Calculated properties

[r²SCAN+rVV10 shifted to the HSE06 gap] CH7N9 (space group P21/c): onset of direct absorption at 1 per μm = 6.33 eV, calculated onset above band gap = 0.10 eV, onset of direct absorption at 10 per μm = 6.95 eV, direct absorption at 589 nm = 0.00 per μm, efficiency of an ideal solar cell 0.5 μm thick by direct absorption = 0.0 %
[r²SCAN shifted to the HSE06 gap] CrMg3N4 (space group Pmn2_1, No. 31): onset of direct absorption at 1 per μm = 3.06 eV, calculated onset above band gap = 0.15 eV, onset of direct absorption at 10 per μm = 3.13 eV, direct absorption at 589 nm = 0.00 per μm, efficiency of an ideal solar cell 0.5 μm thick by direct absorption = 3.6 %